DFT results

Compound	Space group	System	Method	Result
AgPd₂Fe	P4/mmm	-	N12	orbital magnetic moment of the most magnetic element 0.075 μB
Ru₃Ti₃Si₂Ge	P-6	-	HSE06 hybrid DFT	computed bandgap energy 0.00 eV
SnInPd₄Mn₂	R-3m	antiferromagnetic order between adjacent (10-10) planes	DFT (PBEsol)	cell volume per atom 15.8 Å3/atom
In2Ge2O7	Fd-3m	-1.2% uniaxial strain along [110]	DFT (PBEsol)	E_strain 1.112 meV atom⁻¹; uniaxial stress (+ tensile, − compressive) -2.646 GPa